Within GGA-PBEsol, HfGa2 (Cmcm) is found to have a calculated E_gap of 0.0 eV.